Simulation summary

[HISS] In₂S₂Se, sheet: CBM depth below vacuum = 5.83 eV
[HSE06] Y₂CoMnO₆(010) surface (P2₁/c), 11.1 Å thick layer: CBM depth below vacuum = 4.42 eV
[HSE06] TlF(010) surface (Pmmn), 8.9 Å thick layer: CBM depth below vacuum = 2.09 eV
[r²SCAN] BiGaO3 (P21/c), (001) surface, 3.8 Å film: CBM depth below vacuum = 2.37 eV
[HISS] Ga₂V₂O₇(010) surface (C2/m), 4.3 Å thick layer (remark: doubtful): CBM depth below vacuum = 4.23 eV
[SG4] Pb₃SeTe₂(010) surface (Pmmn), 6.4 Å thick layer: CBM depth below vacuum = 3.22 eV
[HSE06] Zr2TiS6, neutral S vacancy (next to 2 Ti and 1 Zr) in a sheet, 27-atom cell (remark: doubtful: the cells may be in different spin or electronic states, so their differences needn't come from the stated change): CBM depth below vacuum = 4.94 eV
[r²SCAN] cotunnite PbCl2 (Pnma), (001) surface, 5.0 Å film: CBM depth below vacuum = 4.73 eV
[HLE16] Cu₂O₃(010) surface (Fdd2), 14.9 Å thick layer: CBM depth below vacuum = 8.49 eV
[MS0] Mg₂CdS₂Se(010) surface (Cmc2₁), 3.6 Å thick layer: CBM depth below vacuum = 2.78 eV
[PBEsol] Al₃B₂As₅(100) surface (Imm2), 7.4 Å thick layer: CBM depth below vacuum = 4.79 eV
[HISS] PbHfO₃(112̄0) surface (R3̄), 11.0 Å thick layer: CBM depth below vacuum = 2.12 eV
[PBEsol] BaZnTiSe4, (100) film, about 12 Å thick (on the ordered crystal's own axes): CBM depth below vacuum = 4.15 eV
[HSEsol+SOC] RbNaMgO₂, (001) film, about 9 Å thick, orientation given in the ordered crystal's axes, with potassium in place of the outermost rubidium: CBM depth below vacuum = 1.43 eV
[LDA] LuH₂Br, sheet: CBM depth below vacuum = 3.43 eV
[rev-vdW-DF2] CaPtP(110) surface (Pmc2₁), 11.5 Å thick layer: CBM depth below vacuum = 3.69 eV